Calculated properties

HCHO* → CH2* + O* on Ru(0001) precovered with 2.9 CH2CHCH2/nm², A = 1.02 nm²; RPBE//rev-vdW-DF2 (remark: not checked against measurements); reaction energy (each species adsorbed separately) -0.99 eV